Calculated properties

| Formula | Space group | Case | Functional | Remark | Result |
|---|---|---|---|---|---|
| polar o-phase (Pca21) Hf0.5Zr0.5O2 (101) film with 8 layers of metal ions and vacuum on both sides | - | P ∥ c, alternating Hf/Zr planes, 5 H2O(ads)/37 Å² on each face | LDA on r2SCAN+rVV10 geometries | not checked against measurements | energy of the crystal that it was cut from relative to the bulk monoclinic (P21/c) phase 43.3 meV per cation |
| aqueous cleavage of the Si-O bond of Si-OH at a corner of the cage Si4O6, whose other corners bear H (a cluster model of SiO2) by F⁻ | - | extra explicit waters: 3, etchant: 1 M, mechanism: associative | r2SCAN-D4/SMD//B3LYP-D4 | this method missed its lab check | Gibbs energy of the third intermediate relative to the separated reactants (adduct, 25 °C) 7.1 kJ/mol; Gibbs energy of the fourth transition state relative to the separated reactants (Si-O breaks, 25 °C) 15.6 kJ/mol |
| tetragonal YC2 | - | r2SCAN-relaxed structure | r²SCAN | - | mean Fermi velocity 10.5 ×10⁵ m/s |
| HF/β-Si3N4(0001) with 6.0 F nm⁻² and 6.0 NH nm⁻² | - | coverage 0.67 × 10¹⁴ cm⁻², molecular state | r2SCAN+rVV10 | not checked against measurements | adsorption energy (negative if bound) -0.39 eV |
| wurtzite ZnO with 50% Cd on the cation sublattice | - | fully relaxed, single Zn24Cd24O48 SQS | HSE06 | not checked against measurements | longitudinal sound speed along c at open circuit 5.31 km/s |
| α-cristobalite SiO2(101) with 4.9 single silanols per nm² | - | etch step (*O)3SiCl + H2O(g) → (*O)3Si(OH) + HCl(g) (H2O replacing Cl), 1.63 nm² cell | HSE06-D3(BJ)//r2SCAN+rVV10 | - | calculated gap of the thin slab with its surface states (before the step) 7.70 eV; highest occupied level of the slab (before the step, relative to vacuum) -9.13 eV; lowest unoccupied level of the slab (before the step, relative to vacuum) -1.43 eV; calculated gap of the thin slab with its surface states (at the transition state) 6.43 eV; calculated gap of the thin slab with its surface states (after the step, with any gaseous product gone) 7.76 eV; highest occupied level of the slab (after the step, with any gaseous product gone, relative to vacuum) -9.22 eV |
| Ru | P6_3/mmc, no. 194 | large single-layer 2D island on the (0001) terrace, unreconstructed, Wulff shape at 0 K from the close-packed steps (A and B in turn) and the open step along [1-100] | LDA on rescaled PBEsol geometries | the same calculation in r2SCAN+rVV10 missed its lab check; not converged with the slab's thickness or the k-mesh | ratio of the island's greatest width to its least 1.14; share of the island's perimeter (taken by the close-packed steps (A and B in turn)) 95 %; share of the island's perimeter (taken by the open step along [1-100]) 5 % |
| freestanding HfO2 membrane with (011) faces and 8 cation layers, derived from the monoclinic P21/c polymorph | - | 1 NH3(ads) per side per cell, cell area 37 Å² | r2SCAN+rVV10 | not checked against measurements; sensitive to the arrangement of H; the k-mesh can miss a band edge | electron affinity (from the bulk band edge, mean of both faces) 1.60 eV |
| gaseous RhF2Cl | - | name: chlorodifluororhodium | ωB97M-V//ωB97X-D3(BJ) | the singlet is spin-contaminated, so the true gap is probably about twice this | electronic energy of the singlet relative to the triplet 0.34 eV |
| reaction OsF4(g) + e⁻ → OsF3⁺(g) + F(g) + 2e⁻ | - | - | r2SCAN-D4//ωB97X-D3(BJ) | not checked against measurements; a ground state's spin is unsure | thermochemical threshold energy at 0 K 13.98 eV |
| amorphous InGaZnO4 | - | O atom (bonded to 1 In, 1 Ga and 1 Zn at 1.79 to 2.07 Å), defect-free, quenched sample 1 | r²SCAN | such values missed their lab check; a learned potential made the glass | quadrupole coupling C_Q of ¹⁷O 5.27 MHz; field-gradient asymmetry η 0.86 |
| amorphous In-Ga-Zn-O (In:Ga:Zn = 5:1:3) | - | O atom (bonded to 3 In at 2.06 to 2.08 Å), no defects, quench #3 | HSE06 on r2SCAN geometries | such values missed their lab check; a learned potential made the glass | quadrupole coupling C_Q of ¹⁷O 5.01 MHz |
| HCOOH/Cu2O(111) adsorption system with a bare substrate | - | coverage 0.81 × 10¹⁴ cm⁻², molecular state | r2SCAN+rVV10 | partly dissociated, with a bond stretched by over 18% | adsorption energy (negative if bound) -1.56 eV |
| the (-301) twin boundary in β-Ga2O3 | - | - | r²SCAN | not checked against measurements | work of separation 1.41 J/m² |
| oxygen vacancy (V_O) in amorphous indium gallium zinc oxide with In:Ga:Zn = 3:2:1 | - | mean across sites, E_F at CBM, reservoir ½O2 | r²SCAN | a learned potential made the glass; not checked against measurements | formation energy (charge +2) 2.84 eV |
| perovskite-structured CaTiO3 | - | (001) film coherently strained to SrVO3, space group P21/m, pseudocubic axes with a ≤ b | LDA | the same calculation in r2SCAN+rVV10 missed its lab check; r2SCAN+rVV10 missed a lab check of how strain shifts anatase's soft mode | soft-mode frequency along a 98 cm-1; soft-mode frequency along b 86 cm-1; soft-mode frequency along c 118 cm-1; soft-mode share of the ionic permittivity along a 0.88; soft-mode share of the ionic permittivity along b 0.68; soft-mode share of the ionic permittivity along c 0.79 |
| the aqueous cleavage of the Si-O bond of Si(CH3)2-O in the ring Si(CH3)2O(SiH2O)2 (a cluster model of a low-k organosilicate) by water (helped by H3PO4) | - | 3 further explicit waters, etchant at 1 mol/L, direct path with no adduct | ωB97M-V/C-PCM//B3LYP-D4 | this method missed its lab check; the change with temperature is unreliable | log10 of the Eyring rate per bond in s⁻¹ (80 °C, 1 mol/L of etchant) -3.4; log10 of the Eyring rate per bond in s⁻¹ (160 °C, 1 mol/L of etchant) -2.3 |
| ionizing electron–ScI2(OH) collision producing ScI2 + OH⁺ + 2e in the gas phase | - | - | ωB97M-V//ωB97X-D3(BJ) | not checked against measurements; unsure, as CCSD(T) disagrees | thermochemical threshold energy at 0 K 18.28 eV |
| H2O* -> OH* + H* on γ-TiAl(110) with Al termination | - | - | harmonic transition-state theory on RPBE//rev-vdW-DF2 | - | log10 of the forward rate constant in s⁻¹ (200 °C) 8.3; log10 of the forward rate constant in s⁻¹ (300 °C) 8.9; log10 of the forward rate constant in s⁻¹ (400 °C) 9.3; log10 of the backward rate constant in s⁻¹ (300 °C, per site at unit coverages) 0.7; log10 of the reaction probability per collision from the gas (300 °C) -3.9 |
| individual Mo adatom at the Rh(111) B-step with triangular microfacets | - | - | PBEsol | the same calculation in r2SCAN+rVV10 missed its lab check on metal adatoms; the adatom is metastable, as it's lower once it enters or rearranges the surface | adsorption energy at the step's foot, from the free atom (negative if bound) -6.625 eV |
| an isolated pair of neutral F and Lu atoms | - | lowest electronic state found, relative to the separate atoms | scalar-relativistic r2SCAN | not checked against measurements | interaction energy (0.5 Å apart) 926.7 eV; interaction energy (0.6 Å apart) 502.8 eV; interaction energy (0.7 Å apart) 277.5 eV; interaction energy (0.8 Å apart) 156.9 eV; interaction energy (0.9 Å apart) 90.83 eV; interaction energy (1 Å apart) 53.44 eV |
| gaseous SbFBr2⁺ | - | doublet, cation of: dibromofluoroantimony | ωB97X-D3(BJ) | - | zero-point energy 0.100 eV |
| gaseous ZnHMe | - | - | PBE0-D3(BJ) | - | Zn-H distance (centre to ligand) 1.526 Å; Zn-C distance (centre to ligand) 1.926 Å; intrinsic atomic orbital charge on the central Zn 1.10 e; Bader charge on the central Zn 0.77 e |
| an isolated pair of neutral Sr atoms | - | lowest electronic state found | scalar-relativistic r2SCAN | - | energy of the next electron configuration found above the lowest (0.5 Å apart) 0.14 eV; energy of the next electron configuration found above the lowest (0.6 Å apart) 0.08 eV; energy of the next electron configuration found above the lowest (0.7 Å apart) 0.27 eV; energy of the next electron configuration found above the lowest (0.8 Å apart) 0.04 eV; energy of the next electron configuration found above the lowest (0.9 Å apart) 0.12 eV; energy of the next electron configuration found above the lowest (1 Å apart) 0.16 eV |
| aqueous equilibrium [Sb(OH)3] + HSO4⁻ + H2O + H⁺ ⇌ [Sb(SO4)(OH)(H2O)3] | - | ligand, in any protonation state: sulfate | PBE0-D3(BJ)/SMD//B3LYP-D4 with 12 explicit outer waters | not checked against measurements, and ωB97M-V/SMD's mean absolute error on binding constants is 1.8 log units | log10 of the equilibrium constant at 25 °C -0.6 |
| hydroxylated m-ZrO2(-111) surface (4.5 bridging OH/nm²) | - | reaction butanal → C4H7O* + H* (as an enolate), supercell area 1.33 nm², p_gas = 10 Pa | transition-state theory on HSE06-D3(BJ)//r2SCAN+rVV10 | r2SCAN+rVV10 missed its lab check on sticking probabilities; includes a rearrangement of the surface; with estimated vibrations | log10 of the rate constant of the reaction from the adsorbed state in s⁻¹ (250 °C) 7.4 |
| reaction GeFCl2(g) + e⁻ → GeFCl⁺(g) + Cl(g) + 2e⁻ | - | - | r2SCAN-D4//ωB97X-D3(BJ) | not checked against measurements | thermochemical threshold energy at 0 K 12.60 eV |
| initially bare Si0.5Ge0.5(100), with buckled dimers (p(2×2)), after adsorbing 6.5 F per nm² | - | reaction 1/2 F2(g) → F(surface), A = 1.23 nm² per surface cell | r2SCAN+rVV10 | this method missed its lab check on metals; a rebuilt layer, which a real surface needn't reach; one random arrangement of the alloy | mean reaction energy (from zero up to this coverage) -4.50 eV; mean reaction energy (from 4.9 per nm² up to this coverage) -4.54 eV |
| Se-substituted ZnO (P63mc, O-site dopant fraction 2.78%, dopant concentration 1.2×10²¹ cm⁻³) | - | neutral dopants arranged periodically, fixed undoped r2SCAN cell, without spin-orbit interaction | LAK on r2SCAN geometries | not checked against measurements | band velocity relative to the undoped band's (corrected for the array's band folding, conduction band, at the level that one electron per dopant would reach) 1.01; spectral weight kept by the unfolded band (conduction band, at the level that one electron per dopant would reach) 95 %; share of the band on Se (conduction band, at the level that one electron per dopant would reach) 1.8 %; share of the band on the replaced atom before doping (conduction band, at the level that one electron per dopant would reach) 1.5 % |
| reaction H2O* + Cl* → HCl* + OH* on the Ni(111) surface | - | - | r2SCAN+rVV10//rev-vdW-DF2 | the same calculation in rev-vdW-DF2 missed its lab check | activation barrier from the separately adsorbed reactants 1.28 eV |
| Si2N2O | Cmc21 | vacancy of Si, charge +1, spin 1/2, about C1 symmetry, nucleus: N with 3 Si at 1.72 Å, 2.77 Å from the atom with the most spin | HSE06 | the state is in doubt | principal ¹⁴N hyperfine value (smallest in size) -0.72 MHz; principal ¹⁴N hyperfine value (middle in size) -1.03 MHz; principal ¹⁴N hyperfine value (largest in size) 1.37 MHz; core-polarization part of the isotropic ¹⁴N hyperfine coupling -0.67 MHz |
| gaseous InH3(NHMe2) | - | name: (dimethylamine)trihydridoindium | r2SCAN-D4//ωB97X-D3(BJ) | not checked against measurements; the ion is at best metastable; a dipole-bound anion wouldn't show in this basis | adiabatic electron affinity (the anion is in loosely held pieces) 0.02 eV |